Simulation summary

r2SCAN molecular dynamics run on a-SiO2 bearing 4.1 Si–CH3 groups per nm², one impact of a neutral 25 eV H atom, incident along the normal, on a line that passes 0.98 Å from H 1.2 Å above the top and 1.54 Å from H 1.4 Å above the top, slab at 0 K, depths below the host's highest atom, negative above it (remark: the slab is thin for this impact; one trajectory, not a mean; a learned potential made the glass) finished: projectile depth at 24.1 fs = 10.77 Å